Simulation summary

Compound & Space group & Functional & Elastic tensor component C$_{13}$ [GPa] & Elastic tensor component C$_{33}$ [GPa] & Elastic tensor component C$_{44}$ [GPa] & Poisson's ratio ν$_H$ in the Hill approximation & Aggregate compressional wave velocity V$_P$ [km/s] & Isotropic aggregate V$_S$ [km/s] \\
\hline
tetragonal C$_2$SiTi & #115 & DFT (PBEsol) & 138.9 & 301.4 & 47.08 & 0.364 & 8.629 & 3.993 \\
rhombohedral Ge$_2$HgO$_6$Zn & #146 & DFT (PBEsol) & 104.8 & 289.9 & 81.58 & 0.283 & 6.218 & 3.421 \\
rhombohedral AtO$_6$RbSr$_2$ & #148 & DFT (PBEsol) & 19.83 & 84.22 & 23.82 & 0.280 & 3.986 & 2.203 \\
tetragonal FH$_2$Na$_2$Rb & #139 & DFT (PBEsol) & 11.85 & 40.67 & 10.33 & 0.263 & 4.259 & 2.415 \\